Simulation summary

Within PBEsol + non-self-consistent spin-orbit coupling on rescaled r2SCAN geometries, a freestanding 0.67-nm-thick (111)-oriented thin film of cubic Ir in No. 225 (3-atomic-layer film with current flowing along [10$\bar{1}$] at 300 K) (remark: not checked against measurements) is found to have a width-normalized ballistic conductance of 17.3 G₀/nm, an area-normalized ballistic conductance of 2.02 ×10¹⁵ S/m², a per-area ballistic conductance ratio (G/A)/(G/A)_bulk of 1.04 and a σ/σ$_{bulk}$ (same constant τ) of 0.701.

A free-standing 0.95 nm thick (100) film of Rh in Fm-3m (5 atomic layers, 300 K, current along [001]) was studied in PBEsol on rescaled r2SCAN geometries (remark: not checked against measurements), where its ballistic conductance per unit width for a Fermi level shift of -0.2 eV equals 24.3 G₀/nm, its ballistic conductance per unit width for a Fermi level shift of -0.1 eV equals 23.4 G₀/nm, its ballistic conductance per unit width for a Fermi level shift of +0.1 eV equals 25.0 G₀/nm and its ballistic conductance per unit width for a Fermi level shift of +0.2 eV equals 24.6 G₀/nm.

Within r2SCAN, a freestanding 1.07-nm-thick (0001)-oriented thin film of hexagonal Ru in No. 194 (5 atomic layers thick, top surface covered by an ordered hydrogen overlayer at 7.9 atoms nm⁻², T = 300 K, current ∥ [1$\bar{1}$00]) (remark: not checked against measurements) is found to have a width-normalized ballistic conductance of 22.3 G₀/nm, an area-normalized ballistic conductance of 1.62 ×10¹⁵ S/m², a per-area ballistic conductance ratio (G/A)/(G/A)_bulk of 1.15, a σ/σ$_{bulk}$ (same constant τ) of 0.846 and a G$_{bal}$/G$_{bal}$,clean along the same crystal direction of 0.933.

A free-standing 1.06 nm thick (110) film of IrAl in Pm-3m (5 atomic layers, with 7.9 F atoms/nm² adsorbed in an ordered layer on the top face, 300 K, current along [1-10]) was studied in r2SCAN (remark: not checked against measurements), where its ballistic conductance per unit width for a Fermi level shift of -0.2 eV equals 5.44 G₀/nm, its ballistic conductance per unit width for a Fermi level shift of -0.1 eV equals 5.21 G₀/nm, its ballistic conductance per unit width for a Fermi level shift of +0.1 eV equals 4.66 G₀/nm and its ballistic conductance per unit width for a Fermi level shift of +0.2 eV equals 4.20 G₀/nm.